DFT results

HSE06 on r2SCAN geometries predicts that an O atom (bonded to 2 Ga; to 3 Ga without the defect; 2.62 Å from the defect) at an O vacancy holding two H (charge +2; as one H on metal and a hydroxyl; the missing O was bonded to 2 Ga and 1 Zn; nearest metals Ga at 1.8 Å, Ga at 1.9 Å, Zn at 2.6 Å, Ga at 2.9 Å and Ga at 3.7 Å) in amorphous In-Ga-Zn-O (In:Ga:Zn = 1:4:1) (remark: such values missed their lab check; a learned potential made the glass) has a quadrupole coupling C_Q of ¹⁷O of 5.65 MHz. HISS predicts that O-vacancy defect in a-Al-Sn-Zn-O of metal composition Al:Sn:Zn = 1:2:4 (atomic) (remark: a learned potential made the glass; not checked against measurements) has a standard deviation over sites of the transition level (+2/0) of 0.36 eV, a standard deviation over sites of the transition level (+2/0, after any downhill hop at each charge) of 0.30 eV and a standard deviation over sites of the transition level (+2/0, with both charges kept at one site) of 0.34 eV. optB86b-vdW on r2SCAN geometries gives Rh on Hf's site in HfC [Fm-3m] (rich limits set by the pure elements or spontaneous vacancies, ignoring other compounds) (remark: not checked against measurements) a solution energy (Hf-rich, Rh from bulk Rh) of 3.77 eV and a solution energy (C-rich, Rh from bulk Rh) of 2.35 eV. HSE06 hybrid DFT gives a lanthanum-for-zinc substitution (La(Zn)) in cubic ZnS (remark: this charge state isn't settled) a distance from the La atom to its nearest neighbour, S (charge +1) of 2.65 Å and a displacement of the La atom from the lattice site (charge +1) of 0.27 Å. HISS predicts that B on Si's site with added H near the interface of pseudomorphic Si0.75Ge0.25 on Si(001) (located in Si, interface 1 at a distance of 7.5 Å) (remark: one site in one model; not checked against measurements) has a passivation reaction energy (negative if exothermic) exchanging atoms with H2 molecules (Fermi level at mid-gap of Si0.75Ge0.25) of 0.57 eV. r2SCAN meta-GGA gives cubic ZnS (F-43m) with Al/(Al+Zn) = 3.12% (8.0×10²⁰ cm⁻³) (periodic charge-neutral doping, pristine r2SCAN lattice constants, SOC not included) (remark: the same calculation in HSE06 missed its lab check) a theoretical change in the band gap (undoped host with as many electrons in jellium) of -0.018 eV. PBEsol on HSE06 geometries predicts that a carbon–tantalum defect pair (C(O)–Ta(Hf)) in ferroelectric orthorhombic HfO2 (charge 0, spin 1/2, on the O site with 3 Hf at a mean 2.10 Å, about C1 symmetry, nucleus: Ta with 1 C at 1.96 Å and 6 O at 2.04 to 2.25 Å, part of the defect, 1.96 Å from the atom with the most spin) (remark: this charge is never the stable one; the electron may be partly the host's own) has a net spin on the atom (in its Voronoi cell) of 0.081 electrons. BEEF-vdW on rev-vdW-DF2 geometries gives an ordered monolayer of the thiol C11H24S (R-SH → RS* + H*, R = undecyl, H* on a surface anion) on pristine (110) surface of rutile SnO2 (coverage 2.33 molecules nm⁻², 1 per surface cell) (remark: not checked against measurements; sensitive to the slab's thickness) a reaction energy per molecule (from the uncoated surface and the gas, negative if favourable) of -2.25 eV. PBEsol on HSE06 geometries predicts that a chromium-for-titanium substitution (Cr(Ti)) in anatase TiO2 (charge -1, spin 3/2, about D2d symmetry, nucleus: O with 2 Ti at 1.90 to 1.91 Å and 1 Cr at 1.98 Å, 1.98 Å from the atom with the most spin, mean of 2 alike) has an isotropic ¹⁷O hyperfine coupling a of 1.60 MHz, an axial ¹⁷O hyperfine coupling b (A∥ = a + 2b) of 1.31 MHz, a quadrupole coupling eQVzz/h of ¹⁷O of 1.54 MHz and a net spin on the atom (in its Voronoi cell) of 0.018 electrons. RPBE predicts that B at the coincidence boundary between Rh (111) and Ti (0001) (1 solute per 1.00 nm², 16:13 surface unit cell match, twist angle 13.9°, Ti strain 1.6% and 1.6%) (remark: the same calculation in r2SCAN missed its lab check; an idealized interface, with no sites tried inside the Ti; a lower structure may exist; a lower, rearranged form on a fracture surface isn't counted; the conductor would break within itself first) has a Rice-Wang change in the work of separation per solute atom (negative if embrittling) (solute on the Rh fracture surface) of -0.05 eV. ωB97M-V/SMD//B3LYP-D4 gives the first transition state in the aqueous cleavage of the Ge-Ge bond of Ge(GeH3)(OH)F-GeH3 (a cluster model of germanium) by HF (3 further explicit waters, etchant at 1 mol/L, associative path; at this point: Ge-F forms and H transfer) a Ge-Ge Wiberg bond order (bond to the leaving group) of 0.93, an intrinsic atomic orbital charge on the central Ge of 0.97 e, an intrinsic atomic orbital charge on the leaving Ge of 0.28 e and a Ge-F Wiberg bond order (forming bond) of 0.14. HSE06 hybrid DFT gives monoclinic (P21/c) Hf0.5Zr0.5O2 with Tm on 12.5% of the cation sites and compensating vacancies on 3.12% of the O sites (stress-free, one quasi-random Hf14Zr14Tm4O62 cell) (remark: not checked against measurements) a mean optical permittivity of 4.26. HSE06 on r2SCAN geometries gives an In atom (bonded to 5 O; 2.70 Å from the defect) at an O vacancy (charge 0; the missing O was bonded to 3 In and 1 Ga; nearest metals In at 1.8 Å, In at 2.0 Å, Ga at 2.1 Å, In at 2.7 Å and Ga at 3.7 Å) in amorphous InGaO_x (In/Ga = 3/1) (remark: such values missed their lab check, which had only other elements; a learned potential made the glass; it may ionize in a larger cell; the sign means little, as η is near 1) a quadrupole coupling C_Q of ¹¹⁵In of -227 MHz. harmonic transition-state theory on rev-vdW-DF2 predicts that RhH(PF3)4(ads) → Rh(PF3)4(ads) + H(ads) on Rh(111) at a CO precoverage of 5.7 nm⁻² (1.57 nm² surface supercell) (remark: this method missed its lab check on clean surfaces' barriers; may be too fast, as any rise to the separated fragments isn't counted) has a log10 of the forward rate constant in s⁻¹ (200 °C) of 10.7, a log10 of the forward rate constant in s⁻¹ (300 °C) of 11.0 and a log10 of the forward rate constant in s⁻¹ (400 °C) of 11.3. rev-vdW-DF2 with HSE06 band edges gives a rhodium-for-zirconium substitution (Rh(Zr)) in zircon (ZrSiO4) (Δμ_i = 0 for all elements, relative to the elemental phases) (remark: not checked against measurements) a formation energy with Fermi level in mid gap of 10.77 eV and a most stable charge with Fermi level in mid gap of -1 e. HSE06 (partly with r2SCAN force constants) + T-matrix predicts that an yttrium-for-boron substitution (Y(B)) in zinc-blende BP (charge-neutral defect, Y displaced from the lattice site after relaxation) (remark: not checked against measurements; from a small supercell, whose images affect the defect strongly) has a lowest resonant phonon-scattering frequency (sharp or broad, from the scattering phase shifts) of 2.5 THz.